r²SCAN predicts that Cr₃Ag₃Rb₆Se₂Cl₁₆ (space group P1, No. 1) (near configuration) has a largest spin moment on one atom of 2.904 μB.
r²SCAN predicts that the Sn_I (q = 0) defect in SnCs₂Cl₂I₂ (space group I4/mmm, No. 139) (35-site supercell) (remark: doubtful) has a largest spin moment on one atom of 0.868 μB.
vdW-DF2 predicts that a 2D form of NiC₄N₂H₈O₄ (space group C2/m, No. 12) (1 ML) has a largest spin moment on one atom of 1.558 μB.
vdW-DF2 gives orthorhombic EuF₃ a largest spin moment on one atom of 5.883 μB.